DFT results

With GGA-PBEsol, we obtain for Sc2Pt3Pd3 (Pmmm) a formation energy of -0.96 eV/atom. With WC, we obtain for Ag4SnBi (F-43m) a formation energy of 0.03 eV/atom.